At the scalar-relativistic r²SCAN level, a neutral Mo atom interacting with a neutral Tl atom in vacuum (head-on impact, CM-frame energies, lowest electronic state obtained) (remark: not checked against measurements; lacks spin-orbit coupling, which matters here) shows a distance of closest approach (at 1 eV) of 2.229 Å, a distance of closest approach (at 3 eV) of 2.072 Å, a distance of closest approach (at 10 eV) of 1.823 Å, a distance of closest approach (at 30 eV) of 1.557 Å and a distance of closest approach (at 100 eV) of 1.250 Å. According to scalar-relativistic MP2, a neutral Rb atom interacting with a neutral Ag atom in vacuum (head-on impact, CM-frame energies, lowest electronic state obtained) (remark: not checked against measurements) has a distance of closest approach (at 1000 eV) of 0.672 Å and a distance of closest approach (at 3000 eV) of 0.4743 Å. At the scalar-relativistic Hartree-Fock level, an isolated pair of neutral Rb and Y atoms (lowest electronic state found, head-on collision, by centre-of-mass energy) (remark: not checked against measurements) shows a distance of closest approach (at 1000 eV) of 0.637 Å and a distance of closest approach (at 3000 eV) of 0.4556 Å. According to scalar-relativistic ωB97M-V, an isolated pair of neutral Os and Pt atoms (lowest electronic state found, head-on collision, by centre-of-mass energy) (remark: not checked against measurements) has a distance of closest approach (at 1000 eV) of 0.776 Å and a distance of closest approach (at 3000 eV) of 0.587 Å. At the scalar-relativistic PBE0 level, a neutral B atom interacting with a neutral Ti atom in vacuum (head-on impact, CM-frame energies, lowest electronic state obtained) (remark: not checked against measurements) shows a distance of closest approach (at 1000 eV) of 0.3064 Å and a distance of closest approach (at 3000 eV) of 0.1824 Å. According to scalar-relativistic ωB97M-V, a neutral Ca atom interacting with a neutral Mn atom in vacuum (head-on impact, CM-frame energies, lowest electronic state obtained) (remark: not checked against measurements) has a distance of closest approach (at 1000 eV) of 0.4939 Å and a distance of closest approach (at 3000 eV) of 0.3302 Å. At the scalar-relativistic PBE0 level, a neutral Sr atom interacting with a neutral Os atom in vacuum (head-on impact, CM-frame energies, lowest electronic state obtained) (remark: not checked against measurements) shows a distance of closest approach (at 300 eV) of 0.942 Å, a distance of closest approach (at 1000 eV) of 0.702 Å and a distance of closest approach (at 3000 eV) of 0.516 Å. According to scalar-relativistic ωB97M-V, a neutral Ti atom interacting with a neutral W atom in vacuum (head-on impact, CM-frame energies, lowest electronic state obtained) (remark: not checked against measurements; lacks spin-orbit coupling, which matters here) has a distance of closest approach (at 1 eV) of 1.658 Å, a distance of closest approach (at 3 eV) of 1.583 Å, a distance of closest approach (at 10 eV) of 1.442 Å, a distance of closest approach (at 30 eV) of 1.267 Å and a distance of closest approach (at 100 eV) of 1.044 Å. According to scalar-relativistic Hartree-Fock, a neutral F atom interacting with a neutral Tl atom in vacuum (head-on impact, CM-frame energies, lowest electronic state obtained) (remark: not checked against measurements; lacks spin-orbit coupling, which matters here) has a distance of closest approach (at 1 eV) of 1.605 Å, a distance of closest approach (at 3 eV) of 1.541 Å, a distance of closest approach (at 10 eV) of 1.407 Å, a distance of closest approach (at 30 eV) of 1.225 Å and a distance of closest approach (at 100 eV) of 0.973 Å. According to scalar-relativistic PBE0, a neutral Kr atom interacting with a neutral Ta atom in vacuum (head-on impact, CM-frame energies, lowest electronic state obtained) (remark: not checked against measurements) has a distance of closest approach (at 300 eV) of 0.928 Å, a distance of closest approach (at 1000 eV) of 0.683 Å and a distance of closest approach (at 3000 eV) of 0.505 Å. At the scalar-relativistic MP2 level, a neutral Lu atom interacting with a neutral Os atom in vacuum (head-on impact, CM-frame energies, lowest electronic state obtained) (remark: not checked against measurements; lacks spin-orbit coupling, which matters here; less sure, as one determinant describes the pair poorly; far from CCSD(T), as second order isn't enough) shows a distance of closest approach (at 1 eV) of 1.716 Å and a distance of closest approach (at 3 eV) of 1.660 Å. At the scalar-relativistic LDA level, an isolated pair of neutral N and Pd atoms (lowest electronic state found, head-on collision, by centre-of-mass energy) (remark: not checked against measurements) shows a distance of closest approach (at 1 eV) of 1.350 Å, a distance of closest approach (at 3 eV) of 1.298 Å, a distance of closest approach (at 10 eV) of 1.182 Å, a distance of closest approach (at 30 eV) of 1.020 Å, a distance of closest approach (at 100 eV) of 0.813 Å and a distance of closest approach (at 300 eV) of 0.630 Å.